CoNi2Ir in P2/m, #10, 193Ir Mössbauer resonance / DFT (r2SCAN) / δ(Ir) relative to metallic Ir 1.10 mm/s
SrBi2PuO8 in Cmmm / hybrid DFT (HSE06) / calculated E_g 0.00 eV